Task: estimate the r²SCAN result for an O vacancy with 2 N in place of 2 O beside it near the interface of monoclinic HfO2(001) on amorphous SiO2 (0.2 Å into the monoclinic HfO2 from interface 1) (remark: one site in one model; shallow levels aren't counted; involves a charge at which two N have bonded as N2 or its anion; the defect moves or rebonds away from this site; includes a wider rearrangement of the stack; its depth differs with its charge).
Answer: most stable charge state for EF at the valence band maximum of monoclinic HfO2 6 e and stable charge with the Fermi level at the CBM of monoclinic HfO2 -2 e